Compound  System  Method  Remark  Cl(adsorbate)-Ir(surface) bond distance [Å]  z − z(top heavy atom of the adsorbate-free surface) [Å]
bare Ir(111)  Cl atom (bonded to 3 Ir of the surface) of reacted ClF3 (split into Cl (on Ir) and 3 × F (on Ir)), coverage 0.98 per nm²  r2SCAN+rVV10  other products may be lower  2.45  1.8